DFT results

Task: estimate the PBEsol on r2SCAN geometries result for Ge interstitial in a-MoN (relaxed from the largest voids, site-averaged) (remark: the same calculation in r2SCAN missed its lab check; a learned potential made the glass; an estimate, as the glass settled further at some sites; single hops understate the barrier to diffusion).
Answer: solution energy at the transition state of the lowest-barrier hop (bulk Ge reference) 2.20 eV

Task: estimate the PBEsol on r2SCAN geometries result for La interstitial in a-TaC (relaxed from the largest voids, site-averaged) (remark: the same calculation in r2SCAN missed its lab check; a learned potential made the glass; an estimate, as the glass settled further at some sites; some hops end in hardly any well; the glass settled further at some sites; other atoms move most in some hops; some hops don't start from their lowest state; single hops understate the barrier to diffusion).
Answer: solution energy at the transition state of the lowest-barrier hop (bulk La reference) 1.58 eV

Q: What does RPBE on r2SCAN geometries give for Nb interstitial in a-Ru50Zr50 (relaxed from the largest voids, site-averaged) (remark: not checked against measurements; a learned potential made the glass; some hops end in hardly any well)?
A: The solution energy at the transition state of the lowest-barrier hop (bulk Nb reference) is 1.74 eV.